Computed values

formula & space group & case & theory & result \\
\hline
NiInCu2 & I-4m2 & on the lattice of NiAgCu2 & DFT (r2SCAN) & mean distance to the nearest neighbour 2.607 Å; mean distance from the In site to its 12 nearest neighbours 2.612 Å \\
BiSbIn2O6 & Pmn2_1 & ε = +2% along [001], all other strain components zero & DFT (r2SCAN) & mean distance to the nearest neighbour 2.115 Å; shortest distance from Bi to its first shell of neighbours 2.156 Å; longest distance from Bi to its first shell of neighbours 2.222 Å \\
rubidium gold copper selenide Rb2AuCuSe2 & C2/m & ε = +2% along [001], all other strain components zero & DFT (r2SCAN) & mean distance to the nearest neighbour 2.714 Å; shortest distance from Rb to its first shell of neighbours 3.495 Å; longest distance from Rb to its first shell of neighbours 3.751 Å \\
strontium thorium chloride SrThCl6 & R-3 & shear strain of +1.5% between the [11-20] and [0001] directions & DFT (r2SCAN) & mean distance to the nearest neighbour 2.721 Å; shortest distance from Cl to its first shell of neighbours 2.695 Å; longest distance from Cl to its first shell of neighbours 2.918 Å \\
lead tin selenide Pb3Sn2Se5 & Immm & at the lattice parameters of Pb3Sn2S5 & DFT (r2SCAN) & mean distance to the nearest neighbour 2.928 Å; mean distance from the Se site to its 6 nearest neighbours 2.957 Å \\
CuAlSTe & Cc & +3% biaxial strain in the (001) plane, other dimensions held & DFT (r2SCAN) & mean distance to the nearest neighbour 2.417 Å; shortest distance from Te to its first shell of neighbours 2.641 Å; longest distance from Te to its first shell of neighbours 2.657 Å \\
Hf2Pb intermetallic & Cmcm & at the lattice parameters of Ti2Pb & DFT (r2SCAN) & mean distance to the nearest neighbour 2.902 Å; mean distance from the Hf site to its first shell of neighbours 3.050 Å \\
Ti6Nb2VZn3 intermetallic & Cmmm & +2.4% biaxial strain parallel to (001), zero out-of-plane strain & DFT (r2SCAN) & mean distance to the nearest neighbour 2.760 Å; shortest distance from V to its first shell of neighbours 2.731 Å; longest distance from V to its first shell of neighbours 3.277 Å \\
titanium gallium phosphide Ti2GaP & Cmcm & at the lattice parameters of Zr2GaP & DFT (r2SCAN) & mean distance to the nearest neighbour 2.531 Å; mean distance from the Ti site to its first shell of neighbours 2.759 Å \\
InAlP2 & P-4m2 & +3% biaxial strain in the (001) plane, other dimensions held & DFT (r2SCAN) & mean distance to the nearest neighbour 2.475 Å; shortest distance from In to its first shell of neighbours 2.584 Å; longest distance from In to its first shell of neighbours 2.584 Å \\
BaMgHg2Al2 intermetallic & P-3m1 & at the lattice parameters of BaMgAu2Al2 & DFT (r2SCAN) & mean distance to the nearest neighbour 2.824 Å; mean distance from the Hg site to its 7 nearest neighbours 2.843 Å \\
TiMoS2Te2 & P3m1 & +4.5% shear strain between [11-20] and [0001] & r2SCAN+D3(BJ) & mean distance to the nearest neighbour 2.522 Å; shortest distance from Mo to its first shell of neighbours 2.444 Å; longest distance from Mo to its first shell of neighbours 2.721 Å \\
SnWSSe3 & P3m1 & at the lattice parameters of TiWSSe3 & r2SCAN+rVV10 & mean distance to the nearest neighbour 2.555 Å; mean distance from the Sn site to its 6 nearest neighbours 2.592 Å \\
Ti4NbCo & P4/mmm & +6.75% shear strain between [001] and [100] & DFT (r2SCAN) & mean distance to the nearest neighbour 2.670 Å; shortest distance from Nb to its first shell of neighbours 2.833 Å; longest distance from Nb to its first shell of neighbours 3.084 Å \\
Rb2PdH2 & I4/mmm & on the lattice of Cs2PdH2 & hybrid DFT (HSE06) & mean distance to the nearest neighbour 2.309 Å; mean distance from the Rb site to its 5 nearest neighbours 3.221 Å \\
ZrGa2 & P6/mmm & +4.5% shear strain between [0001] and [11-20] & DFT (r2SCAN) & mean distance to the nearest neighbour 2.551 Å; shortest distance from Ga to its first shell of neighbours 2.361 Å; longest distance from Ga to its first shell of neighbours 2.363 Å \\
beryllium lithium chloride BeLi2Cl4 & I-42m & at the lattice parameters of BeLi2Br4 & DFT (r2SCAN) & mean distance to the nearest neighbour 2.202 Å; mean distance from the Cl site to its first shell of neighbours 2.063 Å \\
ordered Ge0.25Sn0.75S1.75Se0.25 & P3m1 & at the lattice parameters of HfSn3S7Se & r2SCAN+rVV10 & mean distance to the nearest neighbour 2.564 Å; mean distance from the Ge site to its 6 nearest neighbours 2.495 Å \\
Nb5Fe intermetallic & Cmmm & at the lattice parameters of V5Fe & DFT (r2SCAN) & mean distance to the nearest neighbour 2.499 Å; mean distance from the Nb site to its first shell of neighbours 2.681 Å \\
AuPd2 intermetallic & Immm & at the lattice parameters of AuAg2 & DFT (r2SCAN) & mean distance to the nearest neighbour 2.880 Å; mean distance from the Pd site to its 12 nearest neighbours 2.906 Å \\
tungsten niobium carbide WNbC2 & Pmm2 & at the lattice parameters of WMoC2 & DFT (r2SCAN) & mean distance to the nearest neighbour 2.174 Å; mean distance from the Nb site to its 6 nearest neighbours 2.222 Å \\
barium platinum hydride Ba2PtH4 & I4/mmm & at the lattice parameters of Sr2PtH4 & hybrid DFT (HSE06) & mean distance to the nearest neighbour 2.132 Å; mean distance from the Ba site to its 8 nearest neighbours 2.610 Å \\
barium silver copper arsenide BaAgCuAs2 & I-4m2 & at the lattice parameters of BaMgCuAs2 & DFT (r2SCAN) & mean distance to the nearest neighbour 2.752 Å; mean distance from the Ag site to its 4 nearest neighbours 2.574 Å \\
Pd2NiSn intermetallic & Fm-3m & at the lattice parameters of Pd2AgSn & DFT (r2SCAN) & mean distance to the nearest neighbour 2.790 Å; mean distance from the Ni site to its 8 nearest neighbours 2.790 Å \\
ordered KSe0.5S0.5 & P6_3mc & +4.5% biaxial strain parallel to (0001), zero out-of-plane strain & DFT (r2SCAN) & mean distance to the nearest neighbour 2.843 Å; shortest distance from S to its first shell of neighbours 2.294 Å; longest distance from S to its first shell of neighbours 2.294 Å \\
2H-VTe2 & - & at the lattice parameters of MoTe2 & r2SCAN+rVV10 & mean distance to the nearest neighbour 2.693 Å; mean distance from the V site to its 6 nearest neighbours 2.693 Å \\
ordered Mg0.4Cd0.6Se0.6Te0.4 & R3m & ε = -3.6% along [0001], all other strain components zero & hybrid DFT (HSE06) & mean distance to the nearest neighbour 2.628 Å; shortest distance from Te to its first shell of neighbours 2.720 Å; longest distance from Te to its first shell of neighbours 2.789 Å \\
Sr3ZnN2O & P4/mmm & at the lattice parameters of Ba3ZnN2O & DFT (r2SCAN) & mean distance to the nearest neighbour 2.255 Å; mean distance from the Sr site to its first shell of neighbours 2.831 Å \\
Ge4SnSSe4 & R3m & +2.25% uniaxial strain along [1-100], other dimensions held & DFT (r2SCAN) & mean distance to the nearest neighbour 2.643 Å; shortest distance from Se to its first shell of neighbours 2.633 Å; longest distance from Se to its first shell of neighbours 3.221 Å \\
copper indium selenide CuInSe2 & P-4m2 & +3% biaxial strain parallel to (001), zero out-of-plane strain & DFT (r2SCAN) & mean distance to the nearest neighbour 2.527 Å; shortest distance from Se to its first shell of neighbours 2.481 Å; longest distance from Se to its first shell of neighbours 2.666 Å \\
mercury gallium bromide HgGaBr & P3m1 & at the lattice parameters of HgGaCl & rev-vdW-DF2 & mean distance to the nearest neighbour 2.909 Å; mean distance from the Br site to its 3 nearest neighbours 2.889 Å \\
ScNbO4 & C2/m & on the lattice of AlNbO4 & DFT (r2SCAN) & mean distance to the nearest neighbour 1.862 Å; mean distance from the Sc site to its 6 nearest neighbours 2.008 Å \\